crystal & space group & functional & result \\
\hline
NaLi(N3)2 & P-1 & r2SCAN+rVV10 & volume 12 A^3/atom \\
VOsP & Pnma & r²SCAN & volume 13 A^3/atom \\
Re8RuAl2Si3 & P4/mmm & r²SCAN & density 15.08 g/cm3; energy relative to the most stable decomposition products 23 meV per atom; DOS(EF) 0.23 per eV per atom \\
AlTiO3I & R-3 & r²SCAN & formation energy per atom -2.7 eV/atom \\
Li3CuCl4 & Pm-3m & r²SCAN & volume 17 A^3/atom \\
RbNa2LuF6 & P42/n & r²SCAN & formation energy per atom -3.5 eV/atom \\
CaIn & Pm-3m & r²SCAN & spectral width of the hyperbolic region 0.00 eV; CIE a* 10; yellowness (b*) 2; smallest principal value of ħω_p 6.38 eV; solar absorptance of a flat surface 33 %; −ε1/ε2 at 250 nm 0.25 \\
RbGeSiH & Pmn2_1 & HSE & theoretical lowest direct bandgap 1.73 eV \\